First-principles data

Si, interstitial F atom, defects of charge -1 at 1 × 10²⁰ cm⁻³, no scattering by free electrons or holes | PBEsol (partly with r2SCAN force constants) + T-matrix and Boltzmann transport (remark: the same calculation in r2SCAN missed its lab check on dopants that give free carriers) | phonon thermal conductivity at 200 K 141 W m-1 K-1 | phonon thermal conductivity at 400 K 65.4 W m-1 K-1 | phonon thermal conductivity at 600 K 43.1 W m-1 K-1
bare Cu(111), ordered monolayer of the sulfonic acid C6H6O3S (R-SO3H → RSO3* + ½ H2, R = phenyl), 5.21 molecules per nm², 2 per cell | r2SCAN+rVV10 on rev-vdW-DF2 geometries (remark: not checked against measurements) | monolayer formation energy per molecule from the uncoated substrate and the vapor (negative values favorable) -1.14 eV | work function of the unfunctionalized surface 4.95 eV
gas-phase dissociative electron attachment e⁻ + RuCpCl(CO)2 → RuCl(CO)2 + Cp⁻ | PBE0-D3(BJ)//ωB97X-D3(BJ) (remark: not checked against measurements) | thermochemical reaction threshold ΔE(0 K) 1.59 eV
Ia-3 In<sub>2</sub>O<sub>3</sub> containing 1.9×10²¹ Zr atoms/cm³ in place of 6.25% of the In atoms, neutral dopants periodically arranged on sites of symmetry 2 with 6-fold oxygen coordination, undoped lattice constants from r2SCAN, SOC omitted | TASK on r2SCAN geometries (remark: not checked against measurements; another form is close in energy, and other methods may prefer it) | number of free electrons per dopant atom 1
amorphous In-Ga-O with In:Ga = 3:1, O atom (bonded to 1 In and 2 Ga; 3.34 Å from the defect) at interstitial H (charge -1; as H on metal; nearest metals In at 1.7 Å, Ga at 2.3 Å, In at 3.0 Å, Ga at 3.2 Å and Ga at 3.2 Å) | HSE06 on r2SCAN geometries (remark: such values missed their lab check; a learned potential made the glass; the structure isn't a minimum in HSE06; usually not the lowest form at this charge; includes a lasting rearrangement of the glass) | C_Q(¹⁷O) 4.90 MHz
the reaction Ru(C6H6)(chd)* → Ru(C6H6)* + chd* on Ru(0001), chd: 1,3-cyclohexadiene | optB88-vdW//rev-vdW-DF2 (remark: this method puts whole depositions too far uphill) | reaction energy with each species adsorbed separately -2.27 eV
aqueous cleavage of the As-O bond of As(OH)2-OAs(OH)2 (a cluster model of the native oxide of a III-V compound of As) by acid hydrolysis with H3O⁺, extra explicit waters: 3, etchant: 1 M, mechanism: associative | LC-ωPBE-D3(BJ)/SMD//B3LYP-D4 (remark: this method missed its lab check; probably too high, as the hydronium must stay beside the bond) | free energy of the pre-reaction complex with respect to the isolated reactants at 25 °C 15.7 kJ/mol | free energy ΔG of the reaction intermediate referenced to infinitely separated reactants (adduct, 25 °C) 68.2 kJ/mol | free energy of the product complex with respect to the isolated reactants at 25 °C 22.9 kJ/mol
gaseous InBr3(NCMe)⁺, doublet, cation of: (acetonitrile)tribromoindium | ωB97X-D3(BJ) | maximum Hirshfeld spin population ρ<sub>s</sub>(Br) 0.50 | Hirshfeld spin population on the acetonitrile ligand 0.00
hexagonal NiMg<sub>2</sub>, DFT-r2SCAN optimised crystal structure | HSE06 + Boltzmann transport with a constant mean free path (remark: the same calculation in r2SCAN missed its lab check; the mean Hall coefficient's sign depends on the scattering that is assumed) | ordinary low-field Hall coefficient R<sub>H</sub> for B ∥ a at 295 K (negative for electrons) -0.391 ×10⁻¹⁰ m³/C | low-field ordinary Hall coefficient R<sub>H</sub> at 295 K for B ∥ c -0.479 ×10⁻¹⁰ m³/C | directional mean of the ordinary Hall coefficient for ω<sub>cτ</sub> ≪ 1 at 295 K (R<sub>H</sub> < 0 for electrons) -0.420 ×10⁻¹⁰ m³/C
non-crystalline SiO<sub>2</sub> with 4.1 surface OH groups per square nanometer, reaction O-H* + MoF6 → O-MoF5* + HF at a full inhibitor layer of acetic acid (bound by AcOH + OH* → C2H3O2* + H2O; 3.4 per nm²), less one molecule per cell,, 1.45 nm² surface unit cell | r2SCAN+rVV10 (remark: one patch of a glass that a learned potential made; the slab has a lower form) | d<sub>TS</sub>(H–F), reacting atoms 1.07 Å | d<sub>TS</sub>(Mo–O), reacting atoms 2.04 Å | d<sub>TS</sub>(O–H), reacting atoms 1.30 Å | d<sub>TS</sub>(Mo–F), reacting atoms 2.16 Å
a Ga dangling bond (backed by two As and one O) near the interface of Al2O3 on Ga-terminated GaAs(001), 0.5 Å into the GaAs from interface 2, the lower cation-terminated (001) face of GaAs against Al2O3, total charge +1, reaction: Ga-H → bare Ga + H in a nearby bond | r2SCAN meta-GGA (remark: one path at one site in one model; only H's modes are counted; not checked against measurements) | ZPE correction to the forward barrier (H) -0.068 eV | zero-point energy correction to the forward activation energy, with deuterium -0.048 eV | change in reverse barrier height due to zero-point energy, H case -0.054 eV | ZPE(transition state) − ZPE(final state) for deuterium -0.038 eV | reaction-energy shift from zero-point motion for ¹H -0.014 eV | ZPE correction to the reaction energy (D) -0.010 eV
non-crystalline Al<sub>2</sub>O<sub>3</sub> with 7.2 surface OH groups per square nanometer, reaction O-[C3H9Si]* + Mo(NMe2)4 → O-Mo(NMe2)3* + [C3H9Si]NMe2 (Mo(NMe2)4 = tetrakis(dimethylamido)molybdenum) at a full inhibitor layer of (dimethylamino)trimethylsilane (bound by SiMe3(NMe2) + H* → SiC3H9* + C2H7N; 2.7 per nm²), A = 1.11 nm², P = 10 Pa | transition-state theory on r2SCAN+rVV10 (remark: not checked against measurements; one patch of a glass that a learned potential made; the slab has a lower form; with estimated vibrations) | log10(r<sub>net</sub> / s⁻¹) per site at 150 °C, competing reactions neglected -24.5 | log10(r<sub>net</sub> / s⁻¹) per site at 250 °C, competing reactions neglected -20.8 | log10(r<sub>net</sub> / s⁻¹) per site at 350 °C, competing reactions neglected -18.3
CH<sub>2</sub>C(O)CHC(C)O* dissociation to CHC(O)CHC(C)O* + H* at the (211) surface of rhodium | harmonic transition-state theory on rev-vdW-DF2 (remark: this method missed its lab check on barriers) | log10(k<sub>f</sub>/s⁻¹) at 200 °C 5.3 | log10(k<sub>f</sub>/s⁻¹) at 300 °C 6.6 | log10(k<sub>f</sub>/s⁻¹) at 400 °C 7.6 | log10(k<sub>rev</sub>/s⁻¹) at 300 °C, per site at unit coverages 6.9
cubic (zinc blende) Al<sub>0.75</sub>Sc<sub>0.25</sub>N with 6.25 cation% substitutional Be and compensating N vacancies (2.08% of N sites), zero external stress, random alloy modelled by one Al<sub>33</sub>Sc<sub>12</sub>Be<sub>3</sub>N<sub>47</sub> SQS | r2SCAN+rVV10 (remark: not checked against measurements) | energy above the wurtzite phase 94.4 meV per formula unit
dissociative (e,2e) reaction of gas-phase InHI leading to neutral InI and the H⁺ ion | PBE0-D3(BJ)//ωB97X-D3(BJ) (remark: not checked against measurements) | thermochemical reaction threshold ΔE(0 K) 14.50 eV
model Ru native oxide: disordered RuO<sub>2</sub> overlayer on Ru(0001), 3.8 OH per nm², reaction WF6 → WF5* + F* (with further changes of bonds), A = 1.57 nm², P = 10 Pa | transition-state theory on rev-vdW-DF2//r2SCAN+rVV10 (remark: this method missed its lab check on sticking probabilities; includes a rearrangement of the surface; its electronic state is in doubt; one patch of a glass that a learned potential made) | activation energy for reaction out of the adsorbed state from the Arrhenius equation at 250 °C 0.49 eV | decadic logarithm of the rate coefficient in s⁻¹ for reaction out of the adsorbed state at 250 °C 8.7 | log10 of the one-way (forward) rate per site in s⁻¹ at 250 °C, with no reverse reaction 2.2
a shorted capacitor of polar (Pca21) ZrO2 (111) between Al(111) electrodes, 6 cation planes thick, fcc Al strained to fit the film, abrupt single-domain model, polarization counted from cubic fluorite | r2SCAN+rVV10 (remark: not checked against measurements) | algebraically smaller principal strain of the electrode made commensurate with the film (compression negative) -3.8 % | maximum in-plane principal strain applied to the electrode to match the film (positive for tension) -1.2 %
atomic H adsorbed on fluorinated β-Ga2O3(010), with 2.9 terminal F and 8.7 bridging F per nm², surface concentration 0.73E14 cm-2 | r2SCAN+rVV10 (remark: not checked against measurements; a self-trapped state could be lower; the gap nearly closes, so it's sensitive to the cell and method; the surface is metastable, as it has a lower form) | adsorbate binding energy E<sub>b</sub> (more negative = stronger binding) -1.58 eV | adsorption energy using one-half the total energy of free H<sub>2</sub> as the zero 0.75 eV
Si<sub>2</sub>N<sub>2</sub>O (space group Cmc2<sub>1</sub>, #36), Zn atom occupying a Si lattice site, net spin moment: 2 μB for charge 0, 1 μB for charge -1, metastable defect configuration for charge -1 | r2SCAN meta-GGA (remark: such values missed their lab check) | effective harmonic phonon energy of the q = 0 potential energy curve in the 0/-1 configuration coordinate diagram 41 meV | reorganisation energy λ for q = -1, starting at the q = 0 equilibrium geometry 0.62 eV | S<sub>HR</sub> in charge state -1, from the geometry of charge state 0 9.7 | effective harmonic phonon energy of the q = -1 potential energy curve in the 0/-1 configuration coordinate diagram 48 meV | PL band width W(0 K) for electron capture by the 0 state 0.50 eV
GaN, Ge atom occupying a N lattice site, total spin moment of 1 μB in the 0 charge state and 0 μB in the -1 charge state | HSE06 hybrid DFT (remark: such energies were too low in their lab check) | vertical transition energy for radiative electron capture, initial charge state 0 0.81 eV | vertical optical ionization energy, electron to the conduction band, initial charge state -1 1.88 eV | vertical PL energy, valence band hole captured by the defect at q = -1 1.33 eV | vertical valence-band-to-defect transition energy, initial charge 0 2.41 eV
4H-SiC, Fe atom occupying a Si lattice site, site 2b, first coordination shell 4 × C, average site–C distance 1.89 Å | DD-RSH-CAM | nearest-neighbour Fe–C distance, charge state +1 1.95 Å | Δr(Fe) from the lattice site, q = +1 0.03 Å | nearest-neighbour Fe–C distance, charge state 0 1.99 Å | Δr(Fe) from the lattice site, q = 0 0.01 Å | nearest-neighbour Fe–C distance, charge state -1 2.01 Å | Δr(Fe) from the lattice site, q = -1 0.00 Å
amorphous In-Ga-Zn oxide (In:Ga:Zn = 3:2:1), In atom (with a share of the trapped electrons; neighbours O at 2.13, 2.17 and 2.18 Å; nearest metal In at 2.87 Å; 2.81 Å from the defect) at interstitial H (charge -1; as a hydroxyl; nearest metals Zn at 2.5 Å, Ga at 2.5 Å, In at 2.7 Å, In at 2.8 Å and Ga at 3.0 Å) | r2SCAN ΔSCF (remark: not checked against measurements; a learned potential made the glass; metals trap two of the electrons, and in HSE06 such forms are almost never as stable as charge +1; without the cell's charged background, about 0.2 eV higher per unit of positive charge) | In 3d chemical shift in binding energy, referenced to the average of all In sites in the defect-free film -0.06 eV
amorphous In-Zn-O with In:Zn = 1:3, Zn atom (neighbours O at 1.89, 1.99 and 2.00 Å; H at 1.71 Å; nearest metal Zn at 2.72 Å; 1.71 Å from the defect) at an O vacancy holding one H (charge -1; as H on metal; the missing O was bonded to 1 In and 3 Zn; nearest metals Zn at 2.0 Å, Zn at 2.1 Å, Zn at 2.4 Å, In at 2.5 Å and Zn at 3.1 Å) | r2SCAN meta-GGA (remark: such values missed their lab check; a learned potential made the glass; it may ionize in a larger cell; metals trap two of the electrons, and in HSE06 such forms are almost never as stable as charge +1; includes a lasting rearrangement of the glass) | ⁶⁷Zn quadrupole coupling constant (C_Q) 16.8 MHz | η<sub>Q</sub> 0.73
amorphous In-Ga-Zn-O (In:Ga:Zn = 2:1:1), 18 Ga atoms, no defects, quench #6 | r2SCAN meta-GGA (remark: not checked against measurements; a learned potential made the glass) | initial-state Ga 1s core-electron binding energy (CEBE) relative to the mean of all Ga atoms, averaged across the 13 with bonds to 4 O 0.01 eV | initial-state Ga 1s core-electron binding energy (CEBE) relative to the mean of all Ga atoms, averaged across the 5 with bonds to 5 O -0.02 eV
gas-phase reaction [V(OH)4]2 → 2 V(OH)4 | PBE0-D3(BJ) (remark: not checked against measurements; a ground state's spin is unsure) | heat of dissociation at 298 K 85.8 kJ/mol | ΔS<sub>rxn</sub> at 298 K and 1 bar 204 J/(mol K)
2H-MoS<sub>2</sub> (space group P6<sub>3</sub>/mmc, #194), Y atom occupying a Mo lattice site | r2SCAN+rVV10 with HSE06 band edges (remark: a charge may not be stable; this method missed its lab check) | lowest stable defect charge state -3 e
gas-phase reaction Si(OCH3)3(CH2CH2CH3) + Si(OH)(NH2)3 → Si(NH2)3(OSi(OCH3)2(CH2CH2CH3)) + CH3OH, second reactant: a molecular model of a silanol on nitride; surface modeled: silicon nitride | transition-state theory with Eckart tunneling on r2SCAN-D4//ωB97X-D3(BJ) (remark: not checked against measurements) | log10 of the bimolecular rate constant in cm³/(molecule·s) at 100 °C (high-pressure limit) -26.8 | log10 of the bimolecular rate constant in cm³/(molecule·s) at 200 °C (high-pressure limit) -24.9 | log10 of the bimolecular rate constant in cm³/(molecule·s) at 300 °C (high-pressure limit) -23.6 | log10 of the bimolecular rate constant in cm³/(molecule·s) at 400 °C (high-pressure limit) -22.6
Si-substituted wurtzite Al<sub>0.75</sub>Sc<sub>0.25</sub>N (cation-site fraction 6.25%) with compensating cation vacancies (cation-site fraction 2.08%), (0001) epitaxial film, +1% biaxial strain, alloy modeled by one Al<sub>32</sub>Sc<sub>12</sub>Si<sub>3</sub>N<sub>48</sub> SQS | r2SCAN+rVV10 | effective coordination number of N 3.6 | average bond distance of N to its bonded neighbors 1.920 Å
t-HfO<sub>2</sub> (101) slab in vacuum (P42/nmc, 6 cation layers), indexed on a 3.6 × 3.6 × 5.2 Å cell, bare, doped with 1 Zr for Hf per 45 Å² cell, dopants in the middle layers | r2SCAN+rVV10 (remark: not checked against measurements; the doped film is only metastable) | solution energy (taking up monoclinic ZrO2 and giving off monoclinic HfO2) -0.058 eV per Zr | absolute value of the change in the vacuum potential jump on dopant incorporation 0.00 eV
CH<sub>3</sub>CH(CH<sub>3</sub>)O loss from AlH(CH<sub>3</sub>CH(CH<sub>3</sub>)O)* to give AlH* + CH<sub>3</sub>CH(CH<sub>3</sub>)O* on Al<sub>3</sub>Ti(110) (Al-terminated) | rev-vdW-DF2 (remark: this method missed its lab check; the saddle has no imaginary mode on a rigid slab) | activation energy from the adsorbed reactant 0.53 eV
dissociation of adsorbed SiH<sub>3</sub>I into adsorbed SiH<sub>2</sub>I and H on the Si/Ti-terminated Ti<sub>5</sub>Si<sub>3</sub>(0001) surface | harmonic transition-state theory on optB88-vdW//rev-vdW-DF2 (remark: the same calculation in rev-vdW-DF2 missed its lab check on barriers; the program warned about an electronic state; the barrier may be too low, as DFT didn't follow the whole path; it probably has a faster way to split) | log10(k<sub>rev</sub>/s⁻¹) at 300 °C, per site at unit coverages 0.9 | log10 of the reaction probability per gas-surface collision at 300 °C 0.0
substrate-free film comprising 5 (111) cation planes of the cubic ZrO<sub>2</sub> crystal (P-43m), 4 H<sub>2</sub>O(ads) per side per cell, cell area 45 Å² | r2SCAN+rVV10 (remark: not checked against measurements; the film left that phase as it relaxed, and what it became depends on the search; some molecules are loosely bound and turn easily; sensitive to the arrangement of H) | ⟨d(OH–cation)⟩ for OH shared by 3 cations (lower-vacuum-level surface) 2.36 Å | average net Bader charge of OH with 3 cation neighbors at the lower-vacuum-level surface -0.72 e | mean d(cation–H<sub>2</sub>O) for H<sub>2</sub>O bonded to 1 cation on the face with lower E<sub>vac</sub> 2.45 Å | average Bader charge of H<sub>2</sub>O bonded to 1 cation on the surface with the lower vacuum level -0.02 e